Simulation summary

* ordered AlP₀.₆As₀.₄ (space group I4̄m2): PBE0 calculated band-gap energy 2.8 eV